DFT results

Compound; Symmetry; Theory; Result
SnAs2S; Pmn21; r2SCAN+rVV10; "largest principal effective mass of holes 0.60 mₑ; separation ΔE between the top valence band and the next lower band at the hole band edge 0.65 eV; smallest vertical gap to the next band up among states near the conduction band edge 0.90 eV; smallest separation ΔE_min to the next band for near-edge hole states 0.28 eV; electron mass m_n* along the lightest direction parallel to the layers 0.43 mₑ; in-plane electron effective mass anisotropy ratio (max/min) 1.5"
cubic cesium tin bromide; -; DFT (r2SCAN); volume per atom 39.6 Å3/atom
HfAs; Fm-3m; r2SCAN with the coupling to phonons; electronic specific heat coefficient γ calculated with r2SCAN 4.49 mJ/(mol K²)
ilmenite sodium antimonate; R-3; DFT (r2SCAN); ε(0) 7.4